DFT results

Formula & Symmetry & Theory & Result \\
\hline
La2RhAuC & P4/mmm, No. 123 & r2SCAN meta-GGA & resistivity times mean free path along worst axis 18.5 ×10⁻¹⁶ Ω m² \\
Ag3InCl8 & C2/m, No. 12 & r2SCAN+rVV10 & resistivity times mean free path along worst axis 575 ×10⁻¹⁶ Ω m²; spin polarisation of current -26 % \\
BaCoSb2 & Cmcm, No. 63 & r2SCAN+rVV10 & resistivity times mean free path along worst axis 40.0 ×10⁻¹⁶ Ω m² \\
HfGeSi & Cmcm & r2SCAN meta-GGA & resistivity times mean free path along worst axis 44.5 ×10⁻¹⁶ Ω m² \\
Ba6Au3F & Cmc21 & r2SCAN meta-GGA & resistivity times mean free path along worst axis 53.6 ×10⁻¹⁶ Ω m² \\
Nb3W2Mo & Cmmm, No. 65 & r2SCAN meta-GGA & resistivity times mean free path along worst axis 8.10 ×10⁻¹⁶ Ω m² \\
MoCo2Rh & Cmcm, No. 63 & r2SCAN meta-GGA & resistivity times mean free path along worst axis 20.0 ×10⁻¹⁶ Ω m² \\
La7Mg3Rh2 & Cm, No. 8 & r2SCAN meta-GGA & resistivity times mean free path along worst axis 59.8 ×10⁻¹⁶ Ω m² \\
ordered RuSn0.5Si0.5 & P4/mmm, No. 123 & r2SCAN meta-GGA & resistivity times mean free path along worst axis 20.0 ×10⁻¹⁶ Ω m² \\
La2Pd12P7 & P-3, No. 147 & r2SCAN meta-GGA & resistivity times mean free path along worst axis 33.6 ×10⁻¹⁶ Ω m² \\
Ca2Zn15Al2 & R-3m, No. 166 & r2SCAN meta-GGA & resistivity times mean free path along worst axis 19.9 ×10⁻¹⁶ Ω m² \\
HfAuZn3 & Pnma, No. 62 & r2SCAN meta-GGA & resistivity times mean free path along worst axis 29.9 ×10⁻¹⁶ Ω m² \\
Ba3Pd3Zn8 & Immm, No. 71 & r2SCAN meta-GGA & resistivity times mean free path along worst axis 26.4 ×10⁻¹⁶ Ω m² \\
La3Pd3Cu2 & Cmcm, No. 63 & r2SCAN meta-GGA & resistivity times mean free path along worst axis 44.8 ×10⁻¹⁶ Ω m² \\
Ba2Pd6ZnB & R-3m, No. 166 & r2SCAN meta-GGA & resistivity times mean free path along worst axis 26.0 ×10⁻¹⁶ Ω m² \\
CuNi3Pd2Te8 & R3m, No. 160 & r2SCAN meta-GGA & resistivity times mean free path along worst axis 21.4 ×10⁻¹⁶ Ω m²; spin polarisation of current 3 % \\